DFT results

hybrid DFT (HSE06) predicts that ZnPbTi4N2 [P-6m2] has a density of states within about 0.2 eV of the Fermi level of 0.449 states/eV per atom.
DFT (r2SCAN) gives Al8Nb [#139] a density of states within about 0.2 eV of the Fermi level of 0.534 states/eV per atom.
DFT (PBEsol) gives Fe2Pt [C2/m] (remark: doubtful: the cells may differ in a second way, such as a distortion that only some of them made, so their differences needn't come from the stated change) a density of states within about 0.2 eV of the Fermi level of 0.839 states/eV per atom and a spin polarisation near the Fermi level of -44.17 %.
hybrid DFT (HSE06) predicts that CrIr6Ru2 [#12] (+1.6% isotropic strain within the (001) plane) has a density of states within about 0.2 eV of the Fermi level of 0.683 states/eV per atom.